formula; space group; system; functional; result
CaPd4In2; -; thin (100)-oriented layer, ~12 Å thick, indexed on the ordered crystal's axes; HSE06; work function 3.5 eV
AuBi2Te; R-3m; neutral Te vacancy, 28-atom cell; vdW-DF; density of states within about 0.4 eV of the Fermi level 0.414 states/eV per atom
hexagonal BaZnGa; P6_3/mmc, hexagonal; -; PET-OMat-S (machine-learned potential); lowest optical phonon at the zone centre (negative if imaginary) 46.33 cm⁻¹
tetragonal In6P2As3Sb; P-4m2, tetragonal; neutral missing In atom (site 2 of 3), supercell size: 24 atoms, reference: pure elements; PET-OMat-S (machine-learned potential); formation energy 1.9 eV
orthorhombic ordered Ga0.25Al0.75P0.25As0.75; Pmm2, orthorhombic; Zn at the Ga position, 1 of 4 replaced; PET-MAD-S 1.6+D3(BJ) (machine-learned potential); substitution energy 0.6 eV
hexagonal Hf2GeN; P6_3/mmc, hexagonal; C at the N position, 1 of 8 replaced; PBEsol; substitution energy 1.1 eV
HCdOF; -; (010) film, about 11 Å thick (on the ordered crystal's own axes), with Cl for the outermost F; PBEsol; height between the outermost atoms 10.97 Å
tetragonal HfTaSi(100); P4/nmm, tetragonal; 9.5 Å thick film; SCAN+rVV10; density of states within about 0.2 eV of the Fermi level 0.760 states/eV per atom